| Formula | Space group | Theory | Calculated energy band gap [eV] |
|---|---|---|---|
| Ga<sub>4</sub>Na | I4/mmm | PBE | 0.00 |